{"compound": "AlPO4·2H2O", "space_group": "P21/c", "system": "(001) surface, ending in half a plane of H over O, from the bulk band edges", "method": "r²SCAN", "EA [eV]": 1.78}
{"compound": "silver fluoborate(100) slab", "space_group": "Pnma, No. 62", "system": "outermost layer F, subsurface Ag, from the bulk band edges", "method": "HSE", "EA [eV]": 2.97}
{"compound": "Al(OH)2Br·2H2O(110) slab", "space_group": "C2/c, No. 15", "system": "outermost layer H, subsurface Br, from the bulk band edges", "method": "HSE", "EA [eV]": 2.08}
{"compound": "Ba2TeSe5", "space_group": "Cm", "system": "(001) surface, ending in 2 Se over Ba, from the bulk band edges", "method": "r²SCAN+rVV10", "EA [eV]": 3.99}
{"compound": "Ca2 O6 Pt1 Rh1(001) slab", "space_group": "C2/m, No. 12", "system": "outermost layer O, subsurface Pt, from the bulk band edges", "method": "r²SCAN", "EA [eV]": 5.84}
{"compound": "stannite-type AZTS(110) slab", "system": "outermost layer half a layer of Ag2S2, subsurface ZnSnS2, from the bulk band edges", "method": "HSE", "EA [eV]": 5.27}
{"compound": "Mo1 N4 Sr3(001) slab", "space_group": "C2/c, No. 15", "system": "outermost layer Sr, subsurface N, from the bulk band edges", "method": "HSE", "EA [eV]": 0.55}
{"compound": "Ni3O4", "space_group": "Cmmm", "system": "(201) surface, ending in O over Ni3O2, from the bulk band edges", "method": "HSE", "EA [eV]": 4.55}